At the r²SCAN level, Ti₃Al₇Si₂ in Immm, orthorhombic shows a volumetric mass density of 3.57 g/cm³, an energy above the convex hull of competing phases of 6 meV atom⁻¹, an atomisation energy per atom of 4.48 eV per atom and a N(E_F) of 0.27 per eV per atom. At the r²SCAN level, Ta₂Ir₅Pd in P4/mmm, tetragonal shows a formation energy per atom of -0.67 eV per atom. At the r²SCAN level, Ag₂Hg₂SiTeSe₂S₂ in C2, monoclinic shows a formation energy per atom of -0.31 eV per atom. According to r²SCAN, Sr₂PaN₃ in Fddd, orthorhombic has a formation energy per atom of -1.50 eV per atom. At the r²SCAN level, chalcopyrite AgAlSe2 in I-42d shows a formation energy per atom of -0.74 eV per atom. According to r²SCAN, a (0001)-oriented surface of Hf₃Si₂N₆ in R3̄m, rhombohedral (remark: on (0001)) has a r²SCAN barrier height E_b for dissociative chemisorption of gaseous H₂O of 0.00 eV. According to HSE, Sc₂O₂Te in C2/c, monoclinic has a computed direct band gap of 2.53 eV. At the r²SCAN level, half-Heusler HfRuSb shows a shear modulus G of 52 GPa and a Young's modulus (Y) of 141 GPa. According to r²SCAN, a (101)-oriented surface of MoNiB in Pnma, orthorhombic (spin-unpolarized) has a specific surface energy of 3.30 J/m2. At the r²SCAN level, Ti₃Ge₂N₆ in R3̄m, rhombohedral shows a computed bandgap of 0.00 eV. At the r²SCAN+rVV10 level, a (001)-oriented surface of Sr₂BeSb₂ in Pmmn, orthorhombic shows a specific surface energy of 0.60 J/m2. According to r²SCAN, Mn2Pd9Br in P-4m2 has a K_0 of 58 GPa. At the r²SCAN level, the (110) surface of BaSrAlTaO6 in F-43m shows an ionization potential of 6.11 eV. At the HSE06+D3 level, Ba₂AsF in R3̄m, rhombohedral shows a computed direct band gap of 1.73 eV, a bandgap calculated with spin–orbit coupling (SOC) of 1.55 eV, a volumetric mass density of 5.40 g/cm³ and an energy above the convex hull of competing phases of 140 meV atom⁻¹. At the r²SCAN+U level, CoRhO₃ in R3c, rhombohedral shows a largest local moment of 2.31 μ_B, a saturation magnetization of 0.46 T, a spin polarization ratio at the Fermi energy (absolute value) of 100 % and a magnetic energy difference ΔE = E_other − E_FM (lowest-energy other order) of 40 meV per magnetic atom. At the r²SCAN level, As₂O₅ in P4₁2₁2, tetragonal shows a magnetization M of 0.00 Bohr magnetons per atom.